First-principles data

Calculations on a Tc atom occupying an In lattice site (Tc(In)) in bixbyite diindium trioxide (charge +1, spin 3/2, on the In site with 6 O at a mean 2.18 Å, about S6 symmetry, nucleus: In with 6 O at 2.12 to 2.22 Å, 3.84 Å from the atom with the most spin, mean of 6 alike) with PBEsol on HSE06 geometries (remark: the isotropic part lacks core polarization) yield an isotropic ¹¹⁵In hyperfine coupling a of 14.6 MHz and an axial ¹¹⁵In hyperfine coupling b (A∥ = a + 2b) of 0.77 MHz.
Calculations on the etch step *TiF + HF(g) → *TiF-F + H (on 1 O) (HF splitting its H-F bond) on anatase TiO₂(001) fluorinated with 4.7 terminal F nm⁻² (lateral cell area of 1.28 nm²) with r2SCAN+rVV10 (remark: not checked against measurements; a higher saddle may lie on the way; the saddle covers only a later part of the step) yield an activation barrier (from the adsorbed state) of 0.36 eV, a transition-state energy (relative to the separated reactants) of -0.30 eV and an overall barrier (largest rise from any state to a later one) of 0.36 eV.
With DFT (r2SCAN), we obtain for beryllium telluride (BeTe) [F4̄3m, #216] (under [110] uniaxial tensile stress) a strain energy (at 30% tensile strain) of 337.9 meV/atom and a strain energy (at 32.5% tensile strain) of 372.9 meV/atom.
Calculations on F-43m AlAs containing 6.8×10²⁰ cm⁻³ of O_As defects (3.12% of As sites) (periodically repeated neutral impurity with 3m point symmetry, at the pure host's r2SCAN lattice constants, SOC not included) with HSE06 on r2SCAN geometries (remark: not checked against measurements) yield a share of the conduction band edge on O of 0.4 % and a spin splitting of the conduction band edge (minority minus majority) of 0.029 eV.
Calculations on (101̄0) cleavage with C replacing Al atoms at the fracture plane in aluminium nitride (AlN) [P6₃mc, #186] (WZ phase, C coverage of the plane 1.62 nm⁻² = 1 per 4 primitive surface cells, cell charge q = 0, interlayer distance at the cut 1.79 Å, both surfaces Al–N terminated) with DFT (r2SCAN) yield a rigid separation energy (at a rigid opening of 0.25 Å) of 0.609 J/m², a rigid separation energy (at a rigid opening of 0.41 Å) of 1.313 J/m², a rigid separation energy (at a rigid opening of 0.45 Å) of 1.499 J/m², a rigid separation energy (at a rigid opening of 0.65 Å) of 2.374 J/m², a rigid separation energy (at a rigid opening of 0.9 Å) of 3.222 J/m² and a rigid separation energy (at a rigid opening of 1.4 Å) of 4.405 J/m².
Calculations on the aqueous cleavage of the Sn-O bond of Sn(OH)₃-OGa(OH)₂(H₂O) (a cluster model of an oxide of In, Ga, Zn or Sn, such as IGZO or ITO) by HF (explicit solvation by 3 further H2O, 1 mol dm⁻³ etchant, mechanism in which the metal first coordinates the new ligand) with PBE0-D3(BJ)/SMD//B3LYP-D4 (remark: this method missed its lab check; includes the metal's uptake of water; the metal may hold too few waters; forms with a further bridge, which can be much lower, were left out) yield a Gibbs energy of the first transition state relative to the separated reactants (Sn-F forms and H transfer, 25 °C) of -30.6 kJ/mol and a Gibbs energy of the second transition state relative to the separated reactants (Sn-O breaks and H transfer, 25 °C) of -39.0 kJ/mol.
With DFT (r2SCAN), we obtain for F diffusion along the Σ3(111)[11̄0] symmetric tilt GB in fcc Rh (remark: this method missed its lab check) an energy of the substitutional F above the most stable state of F there of 0.00 eV, an energy of the pair of substitutional F and a vacancy on Rh sites above the most stable state of F there of 0.54 eV and an energy of the interstitial F above the most stable state of F there of 1.47 eV.
With DFT (r2SCAN), we obtain for an O atom (bonded to 1 In and 2 Ga; to 2 In and 2 Ga without the defect; 3.41 Å from the defect) at interstitial H (charge -1; as a hydroxyl; nearest metals In at 2.5 Å, In at 2.5 Å, In at 2.5 Å, Ga at 2.9 Å and Ga at 3.1 Å) in amorphous In-Ga mixed oxide with a molar In-to-Ga ratio of 1:2 (remark: such values missed their lab check; a learned potential made the glass; metals trap two of the electrons, and in HSE06 such forms are almost never as stable as charge +1; includes a lasting rearrangement of the glass) a quadrupole coupling C_Q of ¹⁷O of 6.04 MHz and a field-gradient asymmetry η of 0.35.
Calculations on subsurface interstitial P under the Si-terminated hexagonal MoSi₂(101̄1) surface (P areal density 1.4 nm⁻², energetically preferred site in the top 2.15 Å of the solid) with rev-vdW-DF2 (remark: a host atom moved far off its site; metastable, as a structure with a displaced host atom lies over 1 eV lower) yield a height of P above the clean surface's top atoms of -2.51 Å, a distance from P to the nearest Mo of 2.25 Å, a distance from P to the nearest Si of 2.28 Å and a Bader charge of P of -1.19 e.
With HSE06-D3(BJ)//r2SCAN+rVV10 with a CCSD(T) cluster correction, we obtain for the reaction O-B(OiPr)2* + H2O → O-B(OH)(OiPr)* + iPrOH (co-reactant's ligand exchange; following O-H* + B(OiPr)3 → O-B(OiPr)2* + iPrOH; the grafted B is bonded to one O of the surface) on α-cristobalite SiO2(101) with 4.9 single silanols per nm² (1.63 nm² cell) (remark: not checked against measurements) an adsorption energy before reaction (negative if bound) of -0.60 eV, a reaction energy (from the separated reactants to the separated products) of 0.55 eV, a reaction energy (from the separated reactants to the adsorbed products, before desorption) of -0.33 eV and a desorption energy of the gaseous product of 0.89 eV.
Calculations on the band of the antisymmetric Si-C stretch of CH3 bonded to Si (mixed with the rock of CH3 bonded to Si; skeletal bend at Si bonded to two C and two N; the higher in wavenumber of 2 such; one mode per cell) at the reacting site after the step N-H* + SiMe3(NMe2) → N-SiMe2(NMe2)* + CH4 on β-Si₃N₄(0001) with 6.0 NH₂/nm² and 6.0 NH/nm² (lateral cell size 1.5 nm²) with rev-vdW-DF2 (remark: such values missed their lab check in r2SCAN+rVV10; the product may have lower forms) yield a harmonic wavenumber of 766 cm-1.
With HSE06 at r2SCAN's lattice, we obtain for the Ta–H complex (Ta(Hf)–Hᵢ) in monoclinic hafnium(IV) oxide (charge -1, C1 symmetry, local vibrational mode: the 2nd highest of 3) a harmonic wavenumber of 1299 cm-1.
With optB86b-vdW on r2SCAN geometries, we obtain for a Mo atom occupying a Hf lattice site (Mo(Hf)) in hafnium diboride (HfB₂) [P6/mmm, #191] (remark: not checked against measurements; may not be converged with the cell's size) a solution energy (against bulk Mo and bulk Hf) of 2.40 eV.
Calculations on an interstitial Au atom (Auᵢ) in zincblende indium monophosphide (1×10²⁰ cm⁻³ of defects in the +1 charge state, neglecting phonon-carrier scattering) with r2SCAN + T-matrix and Boltzmann transport (remark: this method missed its lab check on dopants that give free carriers; the defect's scattering is probably a little low) yield a reduction of the lattice thermal conductivity at 300 K of 76 % and an added thermal resistivity at 300 K of 49 m K/kW.
With optB88-vdW on rev-vdW-DF2 geometries, we obtain for an ordered monolayer of the phosphonic acid C8H19O3P (R-PO(OH)2 → RPO3H* + ½ H2, R = octyl) on clean RuAl(110) surface (grafting density 3.19 molecules/nm², 2 per simulation cell) (remark: not checked against measurements; r2SCAN+rVV10's magnetism here may be an artefact; noisy by about 0.05 eV) a work function of the uncoated surface of 4.92 eV.
With r2SCAN-D4/SMD//B3LYP-D4, we obtain for the aqueous cleavage of the Si-O bond of Si(OH)2-O in the ring Si(OH)2O(SiH2O)4 (a cluster model of SiO2) by HF with H3PO4 (3 additional explicit water molecules, 1 M preassociated etchant, associative pathway) (remark: this method missed its lab check) a Gibbs energy of the reactant complex relative to the separated reactants (25 °C) of 0.1 kJ/mol, a Gibbs energy of the first transition state relative to the separated reactants (Si-F forms and H transfer, 25 °C) of 36.5 kJ/mol, a Gibbs energy of the first intermediate relative to the separated reactants (adduct, 25 °C) of 19.0 kJ/mol, a Gibbs energy of the second intermediate relative to the separated reactants (adduct, 25 °C) of 25.9 kJ/mol, a Gibbs energy of the third transition state relative to the separated reactants (Si-O breaks, 25 °C) of 32.5 kJ/mol and a Gibbs energy of the product complex relative to the separated reactants (25 °C) of 1.9 kJ/mol.
With r2SCAN-D4/SMD//B3LYP-D4, we obtain for hydrolytic cleavage of the silicon–germanium bond of the SiGe model compound Si(OH)₂F-GeH₃ by H2O in an aqueous medium (associative pathway in pure water, 3 extra explicit H2O) (remark: this method missed its lab check) a Gibbs energy of the reactant complex relative to the separated reactants (25 °C) of 3.3 kJ/mol, a Gibbs energy of the first transition state relative to the separated reactants (Si-O forms and 2 H transfers, 25 °C) of 49.6 kJ/mol, a Gibbs energy of the first intermediate relative to the separated reactants (adduct, 25 °C) of 39.8 kJ/mol, a Gibbs energy of the second transition state relative to the separated reactants (Si-Ge breaks, 25 °C) of 60.5 kJ/mol, a Gibbs energy of the second intermediate relative to the separated reactants (with the bond broken and a new group on the center, 25 °C) of 30.9 kJ/mol and a Gibbs energy of the third transition state relative to the separated reactants (H transfer, 25 °C) of 32.8 kJ/mol.
Calculations on a Zr atom (bonded to 4 N, and to 2 Si of the surface) of intact adsorbed Zr(NEtMe)4 on bare Si(100), with buckled dimers (p(2×2)) (coverage 0.42 per nm²) with HSE06 ΔSCF on r2SCAN+rVV10 geometries (remark: not checked against measurements; partly dissociated, with a bond stretched by over 18%; less sure, as electrons probably drifted into a level that the hole pulls down; less sure for a transition metal in a compound) yield a core-level Zr 3d5/2 binding-energy shift (relative to Zr bonded to 4 N in gaseous Zr(NEtMe)4) of 0.74 eV.
With PBEsol on r2SCAN geometries, we obtain for W-site Pd in amorphous W₃₆Si₁₄N₅₀ (site-averaged) (remark: not checked against measurements; a learned potential made the glass; only 1 site gave a value; sites were chosen for an easy hop of the host's atom) a binding energy to a neighbouring W vacancy (positive if they attract) of 0.56 eV.
Calculations on an O atom (bonded to 3 In and 1 Ga; to 2 In and 1 Ga without the defect; 1.52 Å from the defect) at an O vacancy (charge +2; the missing O was bonded to 3 In and 1 Ga; nearest metals Ga at 1.8 Å, In at 2.1 Å, In at 2.1 Å, In at 2.6 Å and Ga at 3.8 Å) in amorphous In-Ga mixed oxide with a molar In-to-Ga ratio of 2:1 with LAK on r2SCAN geometries (remark: such values missed their lab check; a learned potential made the glass; includes a lasting rearrangement of the glass) yield a quadrupole coupling C_Q of ¹⁷O of -2.38 MHz.
Calculations on Be on B's site next to N on B's site in h-BN [P63/mmc] (at the measured lattice, charge 0, spin 1/2, about Cs symmetry, nucleus: N with 1 N at 1.40 Å and 2 B at 1.46 to 1.51 Å, 1.4 Å from the atom with the most spin) with r2SCAN on HSE06 geometries yield a quadrupole coupling eQVzz/h of ¹⁴N of 5.63 MHz and a net spin on the atom (in its Voronoi cell) of 0.077 electrons.
Calculations on a Rh atom occupying a Ga lattice site (Rh(Ga)) in wurtzite gallium mononitride (charge 0, spin 1, about C3v symmetry, nucleus: Ga with 4 N at 1.94 to 1.96 Å, 3.22 Å from the atom with the most spin, mean of 3 alike) with hybrid DFT (HSE06) (remark: the isotropic part lacks core polarization) yield an isotropic ⁶⁹Ga hyperfine coupling a of 17.5 MHz and an axial ⁶⁹Ga hyperfine coupling b (A∥ = a + 2b) of 1.30 MHz.
With DFT (r2SCAN), we obtain for a Zn atom (neighbours O at 1.97, 1.99 and 1.99 Å; nearest metal Ga at 2.89 Å; 1.75 Å from the defect) at an O vacancy with one H 2.5 Å away (charge 0; as H on metal; the missing O was bonded to 1 Ga and 2 Zn; the metals nearest to the vacant site are Ga at 1.7 Å, Zn at 1.8 Å, Zn at 2.2 Å, Ga at 3.5 Å and Zn at 3.6 Å) in low-density amorphous InGaZnO₄ (5.24 g/cm³) (remark: not checked against measurements; a learned potential made the glass; the isotropic part lacks core polarization; this form is never the stable one in HSE06) an isotropic ⁶⁷Zn hyperfine coupling of 286 MHz, a principal ⁶⁷Zn hyperfine value (smallest in size) of 276 MHz, a principal ⁶⁷Zn hyperfine value (middle in size) of 278 MHz and a principal ⁶⁷Zn hyperfine value (largest in size) of 305 MHz.
With r2SCAN+rVV10, we obtain for the reaction Si-Si + H2 → Si-H + H-Si of one molecule with one Si-Si bond in silicon-rich amorphous SiN:H containing 13 at.% hydrogen (modeled as Si₅₂N₅₆H₁₆) (one representative bond, r = 2.43 Å, attacked atom Si (neighbors H ×1, N ×2, Si ×1), leaving atom Si (neighbors N ×3, Si ×1, angles to the bond 91°/98°/145°)) (remark: this method missed its lab check on reaction energies; the glass is a bond-switching model) a free energy of reaction (each gas at 1 bar, 25 °C) of 0.58 eV, a free energy of reaction (each gas at 1 bar, 400 °C) of 1.10 eV and a free energy of reaction (each gas at 1 bar, 900 °C) of 1.81 eV.
Calculations on the aqueous hydrolysis of the silicon model compound Si(SiH₃)(OH)₂-SiH₃ at the Si-Si bond (direct mechanism in pure water, no adduct, 4 extra explicit H2O) with r2SCAN-D4/SMD//B3LYP-D4 (remark: this method missed its lab check) yield a Gibbs energy of the reactant complex relative to the separated reactants (25 °C) of 4.9 kJ/mol, a Gibbs energy of the first transition state relative to the separated reactants (Si-O forms, Si-Si breaks and H transfer, 25 °C) of 78.9 kJ/mol, a Gibbs energy of the intermediate relative to the separated reactants (with the bond broken and a new group on the center, 25 °C) of 55.5 kJ/mol and a Gibbs energy of the product complex relative to the separated reactants (25 °C) of -92.0 kJ/mol.
With PBEsol on rescaled r2SCAN geometries, we obtain for an excess hydrogen atom in a-Ru₇₂B₂₈ (in one cell, at the highest saddle of the easiest endless path, with nearby atoms Ru 1.71, Ru 1.74, Ru 1.76, B 1.93 Å away, without zero-point energy) (remark: the same calculation in r2SCAN missed its lab check on diffusion barriers; for H in metallic glasses such barriers are mostly above the measured ones; a learned potential made the glass) an activation energy of permeation (per atom, from H2 gas) of 0.51 eV and an activation energy of diffusion of 0.73 eV.
Calculations on the aqueous cleavage of the Si-O bond of Si(OSiH3)F2-OSiH3 (a cluster model of SiO2) by H3PO4 (2 further explicit waters, etchant at 1 mol/L, an alternative to the lowest path found, associative path) with PBE0-D3(BJ)/SMD//B3LYP-D4 (remark: this method missed its lab check) yield a Gibbs energy barrier at 25 °C (largest rise from the reactants or any minimum reached first) of 61.4 kJ/mol.
Calculations on a Zn atom (bonded to 5 O; 2.46 Å from the defect) at interstitial H (charge -1; as a hydroxyl; nearest metals Ga at 2.4 Å, Zn at 2.5 Å, Zn at 2.7 Å, Ga at 3.2 Å and Ga at 3.2 Å) in amorphous Ga-Zn oxide (Ga:Zn = 2:1) with LAK on r2SCAN geometries (remark: such values missed their lab check; a learned potential made the glass; metals trap two of the electrons) yield a quadrupole coupling C_Q of ⁶⁷Zn of 15.8 MHz.
With B3LYP-D4/C-PCM, we obtain for the first intermediate in the aqueous cleavage of the Si-Si bond of Si(OH)3-Si(OH)3 (a cluster model of silicon) by HF (3 further explicit waters, etchant at 1 mol/L, associative path; at this point: adduct) a Si-Si distance (bond to the leaving group) of 2.344 Å, a Si-F distance (new bond) of 1.801 Å and an angle between the new bond and the bond to the leaving group of 84 degrees.
With DFT (r2SCAN), we obtain for carbon substituting for oxygen together with added hydrogen near the amorphous SiO₂/amorphous InGaZnO₄ interface (2.5 Å from interface 2 on the amorphous InGaZnO₄ side) (remark: one site in one model; one charge is only metastable; the glass itself may hold the carrier; includes a wider rearrangement of the stack; its depth differs with its charge; the same calculation in HSE06 missed its lab check) a transition level above valence band of amorphous InGaZnO4 (+1/0) of 2.02 eV.
Calculations on the C–vacancy complex (Cᵢ–V(Al)) in Al₆Re [Cmcm, #63] (Al vacancy, Wyckoff position 8g) with DFT (PBEsol) (remark: not checked against measurements) yield a formation energy relative to that of C's most stable site (extreme Al-rich limit, where a native defect costs no energy) of 2.71 eV, a formation energy relative to that of C's most stable site (extreme Re-rich limit, where a native defect costs no energy) of 1.50 eV and a formation energy relative to that of C's most stable site (chemical potentials midway between their two extremes) of 1.71 eV.
With optB88-vdW//rev-vdW-DF2, we obtain for ZrCl* decomposition into Zr* and Cl* on the Al-terminated (110) surface of D0₂₃-structured ZrAl₃ (remark: this method puts whole depositions too far uphill) a reaction energy (each species adsorbed separately) of 0.79 eV.